Simulation summary

| Compound | Space group | Case | Method | Result |
|---|---|---|---|---|
| YPtPdIn | F-43m | (110) surface, 9.5 Å film | r2SCAN meta-GGA | mean distance to the nearest neighbour 2.807 Å; distance between the film's outermost nuclei 7.405 Å; shortest distance between two atoms 2.783 Å |
| TaNbCN | P3m1 | (112̄0) surface, t_film = 6.0 Å | r2SCAN meta-GGA | mean distance to the nearest neighbour 2.101 Å; distance between the film's outermost nuclei 4.278 Å; shortest distance between two atoms 2.008 Å |
| Hf2TiS2Se4 | C2/m | sheet, 2 layers | HSE06+D3 | mean distance to the nearest neighbour 2.546 Å; height between the outermost atoms 9.357 Å; mean spacing of the layers 6.237 Å |
| RhNi₃ | I4/mmm | (100) surface, t_film = 5.3 Å | DFT (PBEsol) | mean distance to the nearest neighbour 2.461 Å; distance between the film's outermost nuclei 3.576 Å; shortest distance between two atoms 2.444 Å |
| Sc6Sn2O | P-3m1 | (0001) surface, 20.4 Å film | r2SCAN meta-GGA | mean distance to the nearest neighbour 2.426 Å; distance between the film's outermost nuclei 18.16 Å; shortest distance between two atoms 2.208 Å |
| Pt₂Zn₄AlSi | P6̄m2 | (112̄0) surface, t_film = 4.2 Å | r2SCAN meta-GGA | mean distance to the nearest neighbour 2.473 Å; distance between the film's outermost nuclei 2.478 Å; shortest distance between two atoms 2.345 Å |
| Ge₃Te₄ | C2/m | (010) surface, t_film = 9.9 Å | r2SCAN meta-GGA | mean distance to the nearest neighbour 2.692 Å; distance between the film's outermost nuclei 9.554 Å; shortest distance between two atoms 2.588 Å |
| CsCuSe | Cmcm | (100) surface, t_film = 10.9 Å | HSE06 hybrid DFT | mean distance to the nearest neighbour 2.671 Å; distance between the film's outermost nuclei 8.674 Å; shortest distance between two atoms 2.274 Å |